Crystal  Space group  System  Theory  Remark  Result
HfB12  Fm-3m  (001) surface, 11.0 Å film  LDA  -  work function 5.43 eV
In2Si2O7  C2/m  As substituting for O (site 3 of 3), 1 in 28  HSE06  -  calculated widest gap near the Fermi level 1.973 eV; calculated gap between filled and empty levels 1.973 eV; net spin moment of the cell 1 μB; largest spin moment on one atom 0.380 μB
KNCO  R3m  (11-20) surface, 10.4 Å film  HISS  -  electron affinity 0.91 eV
tetragonal La5PtZn4  #123  -  PET-OMat-S (machine-learned potential)  -  elastic constant C44 15.11 GPa; Poisson's ratio (Hill average) 0.357; longitudinal speed of sound in a polycrystal 3.105 km/s; transverse speed of sound in a polycrystal 1.464 km/s; elastic Debye temperature 164.9 K
trigonal HgZn3S4  #156  (11-20) surface, 3.9 Å thick layer  HSE06  -  calculated band gap 3.39 eV
RuIr2NiAl4  P4mm  (110) surface, 6.3 Å film  BLYP  -  work function 4.35 eV
tetragonal HfTiAu10Zn8  #139  -  r²SCAN  doubtful: two programs disagree under PBEsol  largest spin moment on one atom 1.000 μB
monoclinic KCu2TaSe4  #6  neutral antisite Cu on the Ta sublattice (CuTa), periodic cell with 32 atoms  r²SCAN  -  mean outward shift of the defect site's first shell of neighbours -0.064 Å; largest shift of a host atom 0.396 Å
MnFe2Pt2Ni5  P4mm  -  PBEsol+DMFT  -  largest lasting moment of a d shell in the paramagnet 3.318 μB; largest instantaneous moment of a d shell 3.520 μB
delafossite AgInO2  R-3m  Ti substituting for In, 1 in 7  rev-vdW-DF2  doubtful: it includes the strain energy of another functional's geometry  substitution energy -3.81 eV
monoclinic O2I  #14  -  mTASK  -  calculated widest gap near the Fermi level 2.459 eV; calculated gap between filled and empty levels 2.459 eV
Ge2C  I41/amd  neutral Ge interstitial, 30-atom cell, C-rich  HSE06  doubtful: it includes the strain energy of another functional's geometry  formation energy 1.80 eV
orthorhombic CuTa2O6  #44  -  SevenNet-l3i5+D3(BJ) (machine-learned potential)  without LO-TO splitting  highest zone-center phonon frequency 905 cm-1
orthorhombic RuWO5  #51  (100) surface, 7.7 Å thick layer  CHGNet 0.3.0 (machine-learned potential)  -  surface energy 0.42 J/m2
MgGa2GeO6  C2/c  (010) surface, 10.4 Å film  r²SCAN  -  electron affinity 5.32 eV
tetragonal ScPt5Zn4  #123  (110) surface, 4.1 Å thick layer  r²SCAN+SOC  -  density of states within about 0.2 eV of the Fermi level 0.430 states/eV per atom